First-principles data

1. Cu2(OH)3Cl in #11: r2SCAN+U+rVV10 mean Bader basin volume (Cu) 9.7 Å³, mean Bader basin volume (O) 13.3 Å³, mean Bader basin volume (H) 2.5 Å³, mean Bader basin volume (Cl) 29.1 Å³
2. Rb6ZnFeO5 in Cm: r2SCAN+U mean Bader basin volume (Rb) 27.1 Å³, mean Bader basin volume (Zn) 16.4 Å³, mean Bader basin volume (Fe) 18.3 Å³, mean Bader basin volume (O) 19.1 Å³
3. Ca2Au3Ga5 in #72: r2SCAN mean Bader basin volume (Ca) 14.4 Å³, mean Bader basin volume (Au) 27.2 Å³, mean Bader basin volume (Ga) 17.9 Å³
4. TbNi4Au in #216: r2SCAN mean Bader basin volume (Tb) 14.2 Å³, mean Bader basin volume (Ni) 12.3 Å³, mean Bader basin volume (Au) 19.7 Å³
5. double perovskite Sr2YTaO6: r2SCAN mean Bader basin volume (Sr) 16.5 Å³, mean Bader basin volume (Y) 12.0 Å³, mean Bader basin volume (Ta) 8.9 Å³, mean Bader basin volume (O) 14.5 Å³
6. CrFeP in Pnma: r2SCAN mean Bader basin volume (Cr) 9.8 Å³, mean Bader basin volume (Fe) 10.3 Å³, mean Bader basin volume (P) 14.3 Å³
7. Hf5MoN6 in #12: r2SCAN mean Bader basin volume (Hf) 10.7 Å³, mean Bader basin volume (Mo) 13.7 Å³, mean Bader basin volume (N) 11.5 Å³
8. VWRuPt in #47: r2SCAN mean Bader basin volume (V) 9.3 Å³, mean Bader basin volume (W) 14.4 Å³, mean Bader basin volume (Ru) 15.4 Å³, mean Bader basin volume (Pt) 18.2 Å³